Computed values

AgIn3Sb2Te2 (space group P-4m2), +3% biaxial strain in the (001) plane, other dimensions held / DFT-PBEsol / energy difference ΔE with respect to the unstrained lattice: 16.72 meV per atom / average of the two in-plane principal stresses (tension taken as positive): 2.457 GPa
scandium sesquisulfide (space group R-3c), +1.6% biaxial strain in the (11-20) plane / MACE-MPA-0 (machine-learned potential) / energy difference ΔE with respect to the unstrained lattice: 4.103 meV per atom / average of the two in-plane principal stresses (tension taken as positive): 1.911 GPa
Sr2TaNO3 (space group Cmcm), -1.2% biaxial strain in the (010) plane / DFT-r2SCAN / energy difference ΔE with respect to the unstrained lattice: 3.683 meV per atom / average of the two in-plane principal stresses (tension taken as positive): -3.395 GPa
Sc2InGaO6 (space group P-3m1), -1% uniaxial strain along [0001] / DFT-PBEsol / energy difference ΔE with respect to the unstrained lattice: 0.958 meV per atom / uniaxial normal stress (compression negative): -2.352 GPa
LiSi2P3 (space group Imm2), +1.5% shear strain between [001] and [100] / DFT-r2SCAN / energy difference ΔE with respect to the unstrained lattice: 0.627 meV per atom / τ: 0.700 GPa
Ca4As2BrI (space group R-3m), +3% shear strain between [11-20] and [1-100] / SevenNet-0 (machine-learned potential) / energy difference ΔE with respect to the unstrained lattice: 1.423 meV per atom / τ: 0.502 GPa
lithium tetraiodoaluminate (space group I-4), -1% biaxial strain in the (100) plane / DFT-r2SCAN / energy difference ΔE with respect to the unstrained lattice: 0.367 meV per atom / average of the two in-plane principal stresses (tension taken as positive): -0.145 GPa
Al3NPAs (space group P3m1), -0.5% biaxial strain in the (11-20) plane / DFT-r2SCAN / energy difference ΔE with respect to the unstrained lattice: 0.495 meV per atom / average of the two in-plane principal stresses (tension taken as positive): -0.936 GPa
Pd7Cd (space group Fm-3m), +1.2% uniaxial strain along [110] / GFN1-xTB (tight binding) / energy difference ΔE with respect to the unstrained lattice: 0.315 meV per atom / uniaxial normal stress (compression negative): 0.569 GPa
CuGa3As2Te2 (space group P-4m2), -0.5% biaxial strain in the (110) plane / DFT (LDA) / energy difference ΔE with respect to the unstrained lattice: 0.366 meV per atom / average of the two in-plane principal stresses (tension taken as positive): -0.484 GPa
In2Ga3NAs4 (space group R3m), +3% biaxial strain in the (0001) plane, other dimensions held / r2SCAN+rVV10 / energy difference ΔE with respect to the unstrained lattice: 21.09 meV per atom / average of the two in-plane principal stresses (tension taken as positive): 4.777 GPa
Hf2PtS6 (space group P-3m1), +2% uniaxial strain along [11-20], other dimensions held / r2SCAN+D3(BJ) / energy difference ΔE with respect to the unstrained lattice: 4.292 meV per atom / uniaxial normal stress (compression negative): 3.207 GPa